First-principles data

Crystal, System, Functional, Remark, Result
amorphous In-Zn mixed oxide with a molar In-to-Zn ratio of 2:1, "O atom (bonded to 4 In; 3.32 Å from the defect) at interstitial H (charge +1; as a hydroxyl; nearest metals Zn at 2.4 Å, In at 2.6 Å, Zn at 2.8 Å, In at 2.9 Å and In at 2.9 Å)", HSE06 on r2SCAN geometries, such values missed their lab check; a learned potential made the glass, C_Q(¹⁷O) 2.28 MHz
amorphous In-Zn mixed oxide with a molar In-to-Zn ratio of 5:1, "O atom (bonded to 4 In at 2.15 to 2.34 Å), pristine, quenched model 4", r2SCAN meta-GGA, such values missed their lab check; a learned potential made the glass, C_Q(¹⁷O) 1.89 MHz; asymmetry η_Q of the quadrupole coupling tensor 0.40
amorphous InGaZnO4 with a low mass density of 5.24 g cm⁻³, "O atom (bonded to 1 In and 2 Zn; 2.15 Å from the defect) at interstitial H (charge +1; as a hydroxyl; nearest metals Zn at 2.5 Å, In at 2.7 Å, Zn at 3.0 Å, Zn at 3.1 Å and Ga at 3.4 Å)", LAK on r2SCAN geometries, "such values missed their lab check; a learned potential made the glass; includes a lasting rearrangement of the glass; the sign means little, as η is near 1", C_Q(¹⁷O) -2.19 MHz
amorphous In-Ga mixed oxide with a molar In-to-Ga ratio of 1:5, "O atom (bonded to 3 Ga at 1.81 to 2.06 Å), pristine, quenched model 3", HSE06 on r2SCAN geometries, such values missed their lab check; a learned potential made the glass, C_Q(¹⁷O) 5.41 MHz
amorphous In-Ga mixed oxide with a molar In-to-Ga ratio of 1:2, "O atom (bonded to 3 Ga; 2.71 Å from the defect) at interstitial H (charge +1; as a hydroxyl; nearest metals Ga at 2.4 Å, Ga at 2.5 Å, In at 2.6 Å, Ga at 2.9 Å and In at 3.3 Å)", LAK on r2SCAN geometries, such values missed their lab check; a learned potential made the glass; includes a lasting rearrangement of the glass, C_Q(¹⁷O) 4.75 MHz
amorphous Ga-Zn oxide (Ga:Zn = 5:1), "O atom (bonded to 3 Ga; 2.68 Å from the defect) at an O vacancy (charge 0; the missing O was bonded to 3 Ga; nearest metals Ga at 1.3 Å, Ga at 1.4 Å, Ga at 3.0 Å, Ga at 3.2 Å and Ga at 3.5 Å)", HSE06 on r2SCAN geometries, such values missed their lab check; a learned potential made the glass; includes a lasting rearrangement of the glass, C_Q(¹⁷O) 6.32 MHz
amorphous In2O3, "O atom (bonded to 4 In at 2.10 to 2.53 Å), defect-free, quenched sample 6", r2SCAN meta-GGA, such values missed their lab check; a learned potential made the glass, C_Q(¹⁷O) 1.29 MHz; asymmetry η_Q of the quadrupole coupling tensor 0.68
amorphous 1:3:2 indium-gallium-zinc oxide, "O atom (bonded to 2 In, 1 Ga and 1 Zn; 2.91 Å from the defect) at interstitial H (charge -1; as a hydroxyl; nearest metals Zn at 2.3 Å, Zn at 2.4 Å, Ga at 2.6 Å, In at 2.6 Å and In at 3.0 Å)", r2SCAN meta-GGA, "such values missed their lab check; a learned potential made the glass; metals trap two of the electrons, and in HSE06 such forms are almost never as stable as charge +1", C_Q(¹⁷O) 2.54 MHz; asymmetry η_Q of the quadrupole coupling tensor 0.68